Computed values

the aqueous-phase conversion of [Au(H2O)2]⁺ to [Au(OH)(H2O)] with release of H⁺ was studied in ωB97M-V/SMD//B3LYP-D4 with no outer waters and a literature proton hydration energy (remark: this method missed its lab check; the method's mean absolute error on like measurements is 4.1 log units), where its dissociation constant (pKa, 25 °C) equals 1.5 and its standard Gibbs free energy of reaction at 25 °C equals 8.6 kJ/mol. Within ωB97M-V/C-PCM//B3LYP-D4 with no outer waters and a literature proton hydration energy, the addition of H2O to [VO2F2]⁻ with loss of H⁺ to form [VO2F2(OH)]²⁻ in aqueous media (remark: the same calculation in ωB97M-V/SMD missed its lab check) is found to have a dissociation constant (pKa, 25 °C) of 18.4. Within ωB97M-V/SMD//B3LYP-D4 with no outer waters and a literature proton hydration energy, the aqueous equilibrium [MnF(H2O)5]²⁺ ⇌ [MnF(OH)(H2O)4]⁺ + H⁺ (remark: this method missed its lab check; the method's mean absolute error on like measurements is 4.1 log units) is found to have a dissociation constant (pKa, 25 °C) of -7.0 and a standard Gibbs free energy of reaction at 25 °C of -40.0 kJ/mol. Within PBE0-D3(BJ)/SMD//B3LYP-D4 with 12 explicit outer waters, the ionization of [Co(C3H2O4)(H2O)4] in water to its conjugate base [Co(C3H2O4)(OH)(H2O)3]⁻ and H⁺ (ligand, in any protonation state: malonate) (remark: the same calculation in ωB97M-V/SMD missed its lab check; the method's mean absolute error on like measurements is 2.2 log units) is found to have a dissociation constant (pKa, 25 °C) of 8.2. Within ωB97M-V/SMD//B3LYP-D4 with 12 explicit outer waters, the ionization of [WO2(C3H3O4)(OH)(H2O)] in water to its conjugate base [WO2(C3H2O4)(OH)(H2O)]⁻ and H⁺ (ligand, in any protonation state: malonate) (remark: this method missed its lab check; the method's mean absolute error on like measurements is 1.6 log units) is found to have a dissociation constant (pKa, 25 °C) of -1.3 and a standard Gibbs free energy of reaction at 25 °C of -7.2 kJ/mol. Within LC-ωPBE-D3(BJ)/SMD//B3LYP-D4 with no outer waters and a literature proton hydration energy, the aqueous equilibrium [MoO3F(H2O)]⁻ ⇌ [MoO3F(OH)]²⁻ + H⁺ (remark: the same calculation in ωB97M-V/SMD missed its lab check; the method's mean absolute error on like measurements is 4.1 log units) is found to have a dissociation constant (pKa, 25 °C) of 12.7. Within PBE0-D3(BJ)/SMD//B3LYP-D4 with 12 explicit outer waters, the aqueous equilibrium [ScF(H2O)5]²⁺ ⇌ [ScF(OH)(H2O)4]⁺ + H⁺ (remark: the same calculation in ωB97M-V/SMD missed its lab check; the method's mean absolute error on like measurements is 2.2 log units) is found to have a dissociation constant (pKa, 25 °C) of 1.1. Within ωB97M-V/SMD//B3LYP-D4 with 12 explicit outer waters, the acid dissociation equilibrium C2H3N3 ⇌ H⁺ + C2H2N3⁻ in aqueous solution (ligand, in any protonation state: 1,2,3-triazole) (remark: the method's mean absolute error on like measurements is 1.1 log units) is found to have a dissociation constant (pKa, 25 °C) of 9.1 and a standard Gibbs free energy of reaction at 25 °C of 52.1 kJ/mol. the acid dissociation [Co(C2H5O7P2)(H2O)4]⁻ ⇌ [Co(C2H4O7P2)(H2O)4]²⁻ + H⁺ in aqueous solution (ligand, in any protonation state: 1-hydroxyethane-1,1-diphosphonate) was studied in LC-ωPBE-D3(BJ)/SMD//B3LYP-D4 with no outer waters and a literature proton hydration energy (remark: the same calculation in ωB97M-V/SMD missed its lab check; the method's mean absolute error on like measurements is 4.1 log units), where its dissociation constant (pKa, 25 °C) equals 11.6. the acid dissociation C3H11N2⁺ ⇌ C3H10N2 + H⁺ in water (ligand, in any protonation state: 1,3-diaminopropane) was studied in LC-ωPBE-D3(BJ)/SMD//B3LYP-D4 with no outer waters and a literature proton hydration energy (remark: the same calculation in ωB97M-V/SMD missed its lab check; the method's mean absolute error on like measurements is 3.8 log units), where its dissociation constant (pKa, 25 °C) equals 12.6. the ionization of neutral Fe(OH)2(H2O)4 in water yielding the Fe(OH)3(H2O)⁻ anion, H⁺ and 2 H2O was studied in PBE0-D3(BJ)/SMD//B3LYP-D4 with 12 explicit outer waters (remark: the same calculation in ωB97M-V/SMD missed its lab check; the method's mean absolute error on like measurements is 2.2 log units), where its dissociation constant (pKa, 25 °C) equals 10.1. the aqueous equilibrium [VOF(OH)(H2O)3]⁺ ⇌ [VOF(OH)2] + 2 H2O + H⁺ was studied in ωB97M-V/SMD//B3LYP-D4 with 12 explicit outer waters (remark: this method missed its lab check; the method's mean absolute error on like measurements is 1.6 log units; a species often fell apart among outer waters), where its dissociation constant (pKa, 25 °C) equals -0.3 and its standard Gibbs free energy of reaction at 25 °C equals -1.9 kJ/mol. Within ωB97M-V/C-PCM//B3LYP-D4 with no outer waters and a literature proton hydration energy, the aqueous equilibrium [WO2(C6H6O7)(OH)]⁻ ⇌ [WO2(C6H5O7)(OH)]²⁻ + H⁺ (ligand, in any protonation state: citrate) (remark: the same calculation in ωB97M-V/SMD missed its lab check) is found to have a dissociation constant (pKa, 25 °C) of -0.9. Within ωB97M-V/SMD//B3LYP-D4 with no outer waters and a literature proton hydration energy, the ionization of [WO2F2(H2O)2] in water to its conjugate base [WO2F2(OH)(H2O)]⁻ and H⁺ (remark: this method missed its lab check; the method's mean absolute error on like measurements is 4.1 log units) is found to have a dissociation constant (pKa, 25 °C) of -2.0 and a standard Gibbs free energy of reaction at 25 °C of -11.2 kJ/mol. the ionization of [PtCl(OH)3(H2O)2] in water to its conjugate base [PtCl(OH)4(H2O)]⁻ and H⁺ was studied in r2SCAN-D4/SMD//B3LYP-D4 with no outer waters and a literature proton hydration energy (remark: the same calculation in ωB97M-V/SMD missed its lab check; the method's mean absolute error on like measurements is 4.0 log units), where its dissociation constant (pKa, 25 °C) equals 4.1. the ionization of [VOF(OH)2] in water to its conjugate base [VO2F(OH)]⁻ and H⁺ was studied in PBE0-D3(BJ)/SMD//B3LYP-D4 with 12 explicit outer waters (remark: the same calculation in ωB97M-V/SMD missed its lab check; the method's mean absolute error on like measurements is 2.2 log units; a species often fell apart among outer waters), where its dissociation constant (pKa, 25 °C) equals -0.2. Within ωB97M-V/SMD//B3LYP-D4 with 12 explicit outer waters plus a DLPNO-CCSD(T) correction found without them, the aqueous equilibrium C3H12N2²⁺ ⇌ C3H11N2⁺ + H⁺ (ligand, in any protonation state: 1,3-diaminopropane) (remark: the method's mean absolute error on like measurements is 1.0 log units; a structure keeps a stray imaginary mode) is found to have a dissociation constant (pKa, 25 °C) of 10.9. Within r2SCAN-D4/SMD//B3LYP-D4 with 12 explicit outer waters, the aqueous equilibrium [Cu(SO4)(H2O)2]⁻ ⇌ [Cu(SO4)(OH)]²⁻ + H2O + H⁺ (ligand, in any protonation state: sulfate) (remark: the same calculation in ωB97M-V/SMD missed its lab check; the method's mean absolute error on like measurements is 2.6 log units) is found to have a dissociation constant (pKa, 25 °C) of 7.4. the ionization of [Zn(C2H6O7P2)(H2O)4] in water to its conjugate base [Zn(C2H5O7P2)(H2O)4]⁻ and H⁺ (ligand, in any protonation state: 1-hydroxyethane-1,1-diphosphonate) was studied in r2SCAN-D4/SMD//B3LYP-D4 with 12 explicit outer waters (remark: the same calculation in ωB97M-V/SMD missed its lab check; the method's mean absolute error on like measurements is 2.6 log units), where its dissociation constant (pKa, 25 °C) equals -1.8. the deprotonation of aqueous C2H3O3⁻ to give C2H2O3²⁻ and H⁺ (ligand, in any protonation state: glycolate) was studied in DLPNO-CCSD(T)/CBS//B3LYP-D4 plus ωB97M-V/SMD solvation with no outer waters and a literature proton hydration energy (remark: the same calculation in ωB97M-V/SMD missed its lab check; the method's mean absolute error on like measurements is 3.2 log units), where its dissociation constant (pKa, 25 °C) equals 28.3. the aqueous-phase conversion of [Ga(C4H4O6)(H2O)4]⁺ to [Ga(C4H3O6)(H2O)3] with release of H2O and H⁺ (ligand, in any protonation state: L-tartrate) was studied in PBE0-D3(BJ)/SMD//B3LYP-D4 with 12 explicit outer waters (remark: the same calculation in ωB97M-V/SMD missed its lab check; the method's mean absolute error on like measurements is 2.2 log units), where its dissociation constant (pKa, 25 °C) equals 0.5. Within ωB97M-V/C-PCM//B3LYP-D4 with no outer waters and a literature proton hydration energy, the acid dissociation equilibrium C3H6O3 ⇌ H⁺ + C3H5O3⁻ in aqueous solution (ligand, in any protonation state: L-lactate) (remark: the same calculation in ωB97M-V/SMD missed its lab check) is found to have a dissociation constant (pKa, 25 °C) of 5.6. Within ωB97M-V/C-PCM//B3LYP-D4 with no outer waters and a literature proton hydration energy, the dissociation equilibrium [Y(OH)(H2O)7]²⁺ ⇄ H⁺ + [Y(OH)2(H2O)5]⁺ + H2O in aqueous medium (remark: the same calculation in ωB97M-V/SMD missed its lab check) is found to have a dissociation constant (pKa, 25 °C) of 7.0. the deprotonation of [Fe(H3SiO4)(H2O)5]²⁺ in water to give [Fe(H3SiO4)(OH)(H2O)4]⁺ and H⁺ (ligand, in any protonation state: silicate) was studied in ωB97M-V/SMD//B3LYP-D4 with no outer waters and a literature proton hydration energy (remark: this method missed its lab check; the method's mean absolute error on like measurements is 4.1 log units), where its dissociation constant (pKa, 25 °C) equals -2.2 and its standard Gibbs free energy of reaction at 25 °C equals -12.4 kJ/mol. Within ωB97M-V/SMD//B3LYP-D4 with 12 explicit outer waters, the aqueous equilibrium [Hf(H2O)8]⁴⁺ ⇌ [Hf(OH)(H2O)7]³⁺ + H⁺ (remark: this method missed its lab check; the method's mean absolute error on like measurements is 1.6 log units) is found to have a dissociation constant (pKa, 25 °C) of 1.2 and a standard Gibbs free energy of reaction at 25 °C of 6.9 kJ/mol. Within PBE0-D3(BJ)/SMD//B3LYP-D4 with 12 explicit outer waters, the deprotonation of [Al(C2HO4)(H2O)4]²⁺ in water to give [Al(C2O4)(H2O)4]⁺ and H⁺ (ligand, in any protonation state: oxalate) (remark: the same calculation in ωB97M-V/SMD missed its lab check; the method's mean absolute error on like measurements is 2.2 log units) is found to have a dissociation constant (pKa, 25 °C) of -7.0. the aqueous equilibrium C6H22N4⁴⁺ ⇌ C6H21N4³⁺ + H⁺ (ligand, in any protonation state: triethylenetetramine) was studied in ωB97M-V/C-PCM//B3LYP-D4 with no outer waters and a literature proton hydration energy (remark: the same calculation in ωB97M-V/SMD missed its lab check), where its dissociation constant (pKa, 25 °C) equals -5.9. Within ωB97M-V/C-PCM//B3LYP-D4 with no outer waters and a literature proton hydration energy, the aqueous equilibrium [Ge(C6H6O7)(OH)2(H2O)] ⇌ [Ge(C6H5O7)(OH)2(H2O)]⁻ + H⁺ (ligand, in any protonation state: citrate) (remark: the same calculation in ωB97M-V/SMD missed its lab check) is found to have a dissociation constant (pKa, 25 °C) of -5.3. Within r2SCAN-D4/SMD//B3LYP-D4 with no outer waters and a literature proton hydration energy, the aqueous equilibrium C4H15N3²⁺ ⇌ C4H14N3⁺ + H⁺ (ligand, in any protonation state: diethylenetriamine) (remark: the same calculation in ωB97M-V/SMD missed its lab check; the method's mean absolute error on like measurements is 3.4 log units) is found to have a dissociation constant (pKa, 25 °C) of 7.8. Within LC-ωPBE-D3(BJ)/SMD//B3LYP-D4 with no outer waters and a literature proton hydration energy, the aqueous-phase conversion of [Zn(C6H5O2)(H2O)4]⁺ to [Zn(C6H4O2)(H2O)4] with release of H⁺ (ligand, in any protonation state: catecholate) (remark: the same calculation in ωB97M-V/SMD missed its lab check; the method's mean absolute error on like measurements is 4.1 log units) is found to have a dissociation constant (pKa, 25 °C) of 9.1. the acid dissociation equilibrium C2H2O4 ⇌ H⁺ + C2HO4⁻ in aqueous solution (ligand, in any protonation state: oxalate) was studied in ωB97M-V/C-PCM//B3LYP-D4 with no outer waters and a literature proton hydration energy (remark: the same calculation in ωB97M-V/SMD missed its lab check), where its dissociation constant (pKa, 25 °C) equals -1.1. Within r2SCAN-D4/SMD//B3LYP-D4 with 12 explicit outer waters, the deprotonation of aqueous H3P2O7⁻ to give H2P2O7²⁻ and H⁺ (ligand, in any protonation state: pyrophosphate) (remark: the method's mean absolute error on like measurements is 2.0 log units; a species often fell apart among outer waters) is found to have a dissociation constant (pKa, 25 °C) of 2.4.